DFT results

H3OBr, sheet by LDA (remark: doubtful) → ionisation energy 7.78 eV
Ba1 Bi1 Cd1 F1 (P4/nmm, No. 129), (100) slab, film thickness 9.3 Å by rev-vdW-DF2 → ionisation energy 2.92 eV
Cr1 Li1 Se2 (P-3m1, No. 164), (10-10) slab, film thickness 9.5 Å by r2SCAN → ionisation energy 5.60 eV
C4 Cu1 N4 Ni1, neutral missing carbon atom in a sheet, simulation box of 20 atoms by optB88-vdW → ionisation energy 6.43 eV
Pb2 S3 Sn1 (Pmmn, No. 59), (010) slab, film thickness 18.6 Å by revTPSS → ionisation energy 4.16 eV
silver aluminum selenide (P3m1, No. 156), (11-20) slab, film thickness 5.6 Å by PBEsol → ionisation energy 5.63 eV
scheelite yttrium niobate, (001) slab, film thickness 10.9 Å by PBEsol → ionisation energy 7.27 eV
SnPtS3Se (Cm), sheet, 3 layers by HSE06+D3(BJ) (remark: doubtful) → ionisation energy 6.80 eV
Ag3 F8 Zn2 (C2/m, No. 12), (110) slab, film thickness 11.1 Å by r2SCAN → ionisation energy 7.24 eV
silicon phosphide, aluminum-on-silicon substitution in a sheet, 1-in-32 replacement by r2SCAN (remark: doubtful) → ionisation energy 6.04 eV
As1 F1 Sr1 Zn1 (P4/nmm, No. 129), (100) slab, film thickness 8.1 Å by r2SCAN → ionisation energy 3.71 eV
Mg1 P1 Se3 (R-3, No. 148), 2D sheet, 3L by r²SCAN+D3(BJ) → ionisation energy 6.26 eV
hafnium triselenide (P2$_1$/m, No. 11), 2D sheet, 3L by r2SCAN → ionisation energy 5.53 eV
Cl3 Cs1 Ga1 (P-1, No. 2), (010) slab, film thickness 19.9 Å by HSE06 → ionisation energy 6.56 eV
Cl1 Gd1 O3 Se1 (Pnma, No. 62), (010) slab, film thickness 3.5 Å by r2SCAN → ionisation energy 7.25 eV
Ga1 In1 P1 Sb1 (Pmm2, No. 25), (100) slab, film thickness 6.3 Å by HSE06 → ionisation energy 4.81 eV
InGaSe3 (P21/m), sheet, 4 layers by HSE06+D3(BJ) → ionisation energy 6.57 eV
Y2PbTe4 (C2/m), (001) surface, 6.8 Å film by r2SCAN → ionisation energy 5.68 eV
FeBi2SnO6 (P21/c), (010) surface, 12.0 Å film by r2SCAN → ionisation energy 4.31 eV
Bi1 Se3 Sn1 (P2$_1$/m, No. 11), (010) slab, film thickness 8.1 Å by r²SCAN+D3(BJ)+SOC → ionisation energy 5.16 eV
Ga2 Hg1 Se2 (C2/m, No. 12), (010) slab, film thickness 7.5 Å by r2SCAN → ionisation energy 4.75 eV
S5 Se1 Sn3, 2D sheet by PBEsol (remark: doubtful) → ionisation energy 6.51 eV
CaPtH4 (Immm), (100) surface, 9.6 Å film by TM → ionisation energy 5.10 eV
Bi2 S1 Se2 (Pnma, No. 62), (100) slab, film thickness 11.5 Å by HSEsol → ionisation energy 5.84 eV
Mg1 O6 Sc2 Sn1 (P-3m1, No. 164), (10-10) slab, film thickness 11.6 Å by BLYP → ionisation energy 5.04 eV
Ca1 Ge1 Mg1 (Pnma, No. 62), (100) slab, film thickness 14.8 Å by r2SCAN → ionisation energy 2.09 eV
Cd4 Mg1 S3 Te2 (I-4m2, No. 119), (100) slab, film thickness 6.5 Å by HSE06 → ionisation energy 5.73 eV
As1 Ba1 H1 Mg1 (P4/nmm, No. 129), (101) slab, film thickness 11.9 Å by r2SCAN → ionisation energy 4.78 eV
CdHg4Se2Te3 (R3m), (11-20) surface, 9.0 Å film by PBEsol → ionisation energy 5.11 eV
Cr1 Cu2 Se4, 2D sheet by LDA → ionisation energy 5.14 eV
Sc2S3 (Fddd), (001) surface, 21.8 Å film by r²SCAN+D3(BJ) → ionisation energy 5.70 eV
lanthanum sulfide (C2/m, No. 12), (010) slab, film thickness 6.3 Å by r2SCAN → ionisation energy 5.04 eV